Computed values

Compound & Symmetry & System & Method & Remark & Result \\
\hline
rutile SnO$_2$ & P4$_2$/mnm & In–N complex (InSn–NO), charge +3, spin 1/2, about C1 symmetry, nucleus: Sn with 6 O at 2.01 to 2.16 Å, 3.18 Å from the atom with the most spin & DD-PBE0 on HSE06 geometries & - & N↑ − N↓ in the atom's Voronoi cell 0.001 electrons \\
β-Si$_3$N$_4$ & P6$_3$/m & Se at the N position (SeN), charge -2, spin 1/2, on the N site with 3 Si at a mean 1.74 Å, about C1 symmetry, nucleus: Si with 4 N at 1.70 to 1.75 Å, 5.51 Å from the atom with the most spin & HSE06 & this charge is never the stable one & N↑ − N↓ in the atom's Voronoi cell 0.004 electrons; l = 0 projected spin population in the atom's PAW sphere 0.002 electrons; atomic p spin population ρ$_p$ (PAW sphere) 0.002 electrons \\
A-type La$_2$O$_3$ & - & Hf–vacancy complex (HfLa–VLa), charge -3, spin 1/2, about C1 symmetry, nucleus: La with 7 O at 2.38 to 2.82 Å, with the most spin & DD-PBE0 on HSE06 geometries & not fully relaxed; probably depends on the cell's size & N↑ − N↓ in the atom's Voronoi cell 0.103 electrons \\
monoclinic HfO$_2$ & - & C–Sc complex (CO–ScHf), charge 0, spin 1/2, on the O site with 3 Hf at a mean 2.08 Å, about C1 symmetry, nucleus: C with 1 O at 1.39 Å, 2 Hf at 2.25 to 2.49 Å and 1 Sc at 2.29 Å, part of the defect and with the most spin & r2SCAN on HSE06 geometries & - & N↑ − N↓ in the atom's Voronoi cell 0.642 electrons \\
4H-SiC & P6$_3$mc & Mg at the Si position adjacent to vanadium at the Si position, 4H polytype, charge -2, spin 1/2, on the quasi-cubic site of Si and the quasi-cubic site of Si, about C1 symmetry, nucleus: Si with 4 C at 1.81 to 1.91 Å, 3.1 Å from the atom with the most spin & HSE06 & - & N↑ − N↓ in the atom's Voronoi cell 0.006 electrons; l = 0 projected spin population in the atom's PAW sphere 0.003 electrons; atomic p spin population ρ$_p$ (PAW sphere) 0.004 electrons \\
Si & - & Pt–Li complex ($\mathrm{Pt_{Si}}$–$\mathrm{Li_{i}}$), charge 0, spin 1/2, about C1 symmetry, nucleus: Si with 1 Pt at 2.34 Å, 3 Si at 2.37 to 2.38 Å and 1 Li at 2.66 Å, 2.34 Å from the atom with the most spin & DD-PBE0 on HSE06 geometries & the ground state is unsure & N↑ − N↓ in the atom's Voronoi cell 0.011 electrons \\
corundum (Al$_2$O$_3$) & - & Rh at the Al position (RhAl), charge +1, spin 1/2, about C1 symmetry, nucleus: Rh with 6 O at 1.94 to 1.98 Å, part of the defect and with the most spin & HSE06 & - & N↑ − N↓ in the atom's Voronoi cell 0.729 electrons; l = 0 projected spin population in the atom's PAW sphere 0.003 electrons; atomic p spin population ρ$_p$ (PAW sphere) 0.004 electrons; N$_d$↑ − N$_d$↓ in the atom's PAW sphere 0.715 electrons \\
ordered Hf$_{0.5}$Zr$_{0.5}$O$_2$ & Pc & C–N complex (CO–NO), polar orthorhombic phase, Hf and Zr in alternate (001) planes, charge 0, spin 1/2, on the O site with 2 Hf and 2 Zr at a mean 2.19 Å and the O site with 2 Hf and 2 Zr at a mean 2.19 Å, about C1 symmetry, nucleus: Hf with 6 O at 2.02 to 2.22 Å and 1 N at 2.41 Å, 3.63 Å from the atom with the most spin & PBEsol on HSE06 geometries & - & N↑ − N↓ in the atom's Voronoi cell 0.027 electrons \\
monoclinic ZrO$_2$ & - & Sr–Ta complex (SrZr–TaZr), charge 0, spin 1/2, about C1 symmetry, nucleus: Zr with 7 O at 2.04 to 2.31 Å, 3.91 Å from the atom with the most spin & HSE06 & this charge is never the stable one & N↑ − N↓ in the atom's Voronoi cell 0.006 electrons; l = 0 projected spin population in the atom's PAW sphere 0.001 electrons; atomic p spin population ρ$_p$ (PAW sphere) 0.002 electrons; N$_d$↑ − N$_d$↓ in the atom's PAW sphere 0.002 electrons \\
α-quartz SiO$_2$ & - & B–K complex ($\mathrm{B_{Si}}$–$\mathrm{K_{i}}$), charge +1, spin 1/2, about C1 symmetry, nucleus: Si with 4 O at 1.60 to 1.62 Å, 3.78 Å from the atom with the most spin & PBEsol on HSE06 geometries & - & N↑ − N↓ in the atom's Voronoi cell 0.001 electrons \\
cubic Y$_2$O$_3$ & - & O–O complex ($\mathrm{O_{i}}$–$\mathrm{O_{i}}$), charge -1, spin 1/2, about C1 symmetry, nucleus: Y with 7 O at 2.23 to 2.37 Å, 2.26 Å from the atom with the most spin & HSE06 & this charge is never the stable one & N↑ − N↓ in the atom's Voronoi cell -0.009 electrons; l = 0 projected spin population in the atom's PAW sphere -0.002 electrons; atomic p spin population ρ$_p$ (PAW sphere) -0.004 electrons; N$_d$↑ − N$_d$↓ in the atom's PAW sphere -0.009 electrons; N$_f$↑ − N$_f$↓ in the atom's PAW sphere 0.001 electrons \\
zircon-type HfSiO$_4$ & - & Ti–vacancy complex (TiHf–VO), charge -2, spin 1, about Cs symmetry, nucleus: Hf with 7 O at 2.07 to 2.27 Å, 3.28 Å from the atom with the most spin & r2SCAN on HSE06 geometries & - & N↑ − N↓ in the atom's Voronoi cell 0.092 electrons \\
monoclinic Ga$_2$O$_3$ & - & Li–Ti complex (LiGa–TiGa), charge 0, spin 1/2, on the Ga site with 4 O at a mean 1.84 Å and the Ga site with 6 O at a mean 2.00 Å, about C1 symmetry, nucleus: Ti with 6 O at 1.75 to 2.21 Å, part of the defect, 4.52 Å from the atom with the most spin & PBEsol on HSE06 geometries & - & N↑ − N↓ in the atom's Voronoi cell 0.000 electrons \\
GaAs & - & Ga–Si complex (GaAs–SiAs), charge +1, spin 1, about Cs symmetry, nucleus: Ga with 3 Ga at 2.55 to 2.59 Å, part of the defect and with the most spin & DD-PBE0 on HSE06 geometries & the ground state is unsure & N↑ − N↓ in the atom's Voronoi cell 0.467 electrons \\